Formula; Symmetry; Case; Theory; Remark; Formation energy (E_F = E_g/2) [eV]
β-Sb2O3; -; F_O, growth environment most conducive to this defect, lattice site 4c (0.25, 0.25, 0.52); r²SCAN with HSE06 band edges; -; -0.12
half-Heusler VRuSb; F-43m; O on Sb's site, in the growth that favours it most; r²SCAN with HSE06 band edges; -; 6.26
barium lanthanum platinum oxide BaLa2PtO5; P4/mbm, #127; V_La, defect formation energy minimized over growth conditions; r²SCAN with HSE06 band edges; further charges may be stable; -0.97
In3AsSe6; P-1, #2; Se_i, defect formation energy minimized over growth conditions; r²SCAN+rVV10 with HSE06 band edges; -; 0.83
Ag2SnGeS4; Pmn2_1, #31; F_S, 4b site (0.2, 0.19, 0.59), under growth conditions most favorable to the defect; r²SCAN with HSE06 band edges; further charges may be stable; 0.93
zirconium selenide ZrSe3; P2_1/m, #11; As_Se, 2e site at (0.61, 0.25, 0.83), most favorable growth conditions for the defect; r²SCAN+rVV10 with HSE06 band edges; -; 1.13
tetragonal YNbO4; I4_1/a, #88; Ho_Y, defect formation energy minimized over growth conditions; r²SCAN with HSE06 band edges; further charges may be stable; 0.14
SrY2S4; Pnma; N on S's site, site 4c at 0.48 0.25 0.28, in the growth that favours it most; r²SCAN with HSE06 band edges; -; 1.55